Formula; Case; Functional; Remark; Activation energy E_a with respect to the adsorbed reactant state [eV]; Saddle-point energy relative to the separated-reactant asymptote [eV]; Reverse barrier from the adsorbed products [eV]; Overall activation energy (maximum energy rise from any state to any later state, desorption included) [eV]
α-cristobalite SiO2(101) with 4.9 OCH3 per 100 Å²; etch step (*O)3Si(OCH3) + HF(g) + HF(g) → (*O)3SiF + CH3OH(g) + HF(g) (HF replacing OCH3, with a second HF as the proton's relay), 1.63 nm² cell; HSE06-D3(BJ)//r²SCAN+rVV10 with a CCSD(T) cluster correction; r2SCAN+rVV10 missed its lab check on barriers; 1.12; 0.27; 1.54; 1.12